Simulation summary

Task: estimate the LAK ΔSCF on r2SCAN geometries result for the nearest metal to an H on metal at an O vacancy holding two H (charge 0) in low-density a-InGaZnO₄ model with ρ = 5.53 g·cm⁻³ (remark: not checked against measurements; a learned potential made the glass; some sites include a lasting rearrangement of the glass).
Answer: core-level Ga 2p binding-energy shift (relative to its element's mean in the defect-free film, mean over 6 sites where that is Ga) -0.05 eV, core-level Ga 2p binding-energy shift (relative to its element's mean in the defect-free film, lowest of 6 sites where that is Ga) -0.44 eV, core-level Ga 2p binding-energy shift (relative to its element's mean in the defect-free film, highest of 6 sites where that is Ga) 0.45 eV, scatter (1σ) of the core-level Ga 2p binding-energy shift (over 6 sites where that is Ga) 0.29 eV, core-level Zn 2p binding-energy shift (relative to its element's mean in the defect-free film, mean over 4 sites where that is Zn) 0.10 eV and core-level Zn 2p binding-energy shift (relative to its element's mean in the defect-free film, lowest of 4 sites where that is Zn) -0.15 eV

Task: estimate the PBEsol at r2SCAN's lattice result for B on Si's site in α-quartz SiO2 (space group P3221) (charge -1, C2 symmetry).
Answer: mean distance from B to 4 O neighbours (for the defect's B) 1.474 Å

Q: What does ωB97M-V//r2SCAN+rVV10 give for ZrCp(NMe2)3 adsorbed on β-Si3N4(0001) with 6.0 OH and 6.0 NH per nm² (coverage 0.67 per nm², reacted: ZrC11H24N3 (with H from the surface, on O)) (remark: not checked against measurements; the surface is metastable, as it has a lower form; other products may be lower)?
A: The reactive adsorption energy from the gas (negative if exothermic) is -1.78 eV.

Task: estimate the RPBE ΔSCF on r2SCAN+rVV10 geometries result for a surface Ru atom (bonded to 9 Ru, and to N of the adsorbate; 0.1 Å above the adsorbate-free surface's top heavy atom) beside intact adsorbed trimethyl(pyrrolidino)silane on bare Ru(0001) slab (at a coverage of 0.99/nm²) (remark: its lab check passed, but had no case like this).
Answer: core-level Ru 3d5/2 binding energy (from the Fermi level, calibrated to one measured line) 279.74 eV and core-level Ru 3d5/2 binding-energy shift (relative to the substrate's own line) -0.25 eV

Task: estimate the PBEsol ΔSCF on r2SCAN+rVV10 geometries result for an O atom (in O4Ru; bonded to Ru, and to 2 Mo of the surface) of reacted RuO4 (split into O3Ru (on Mo) and O (on Mo)) on Mo(110) with one threefold-site O atom per two top-layer Mo atoms (2×1 periodicity) (at a coverage of 0.89/nm²) (remark: its lab check passed, but had no case like this; other products may be lower).
Answer: core-level O 1s binding energy (from the Fermi level, calibrated to one measured line) 530.43 eV

Task: estimate the transition-state theory on RPBE//r2SCAN+rVV10 result for the reaction SnH4(g) + H* → SnH3* + H2(g) (exchange with a surface group; the two bonds swap partners) at a surface Si atom that is rebonded to a step on Si(001)-(2×1):H with rebonded SB steps (4.73 nm² simulation cell) (remark: not checked against measurements; a lower path may exist).
Answer: log10 of the rate of crossing the barrier in s⁻¹ (from the gas at 1 Torr, per free site, 400 °C) -14.1, log10 of the rate of crossing the barrier in s⁻¹ (from the gas at 1 Torr, per free site, 600 °C) -10.0, log10 of the rate of crossing the barrier in s⁻¹ (from the gas at 1 Torr, per free site, 800 °C) -7.4 and log10 of the rate of crossing the barrier in s⁻¹ (from the gas at 1 Torr, per free site, 1000 °C) -5.5

Task: estimate the RPBE at r2SCAN's lattice result for a carbon interstitial defect in monoclinic HfO₂ (space group P2₁/c, no. 14) (charge +4, C1 symmetry, local vibrational mode: the 2nd highest of 4) (remark: its lab check passed, but had no case like this; the structure may be metastable in r2SCAN).
Answer: harmonic wavenumber 1001 cm-1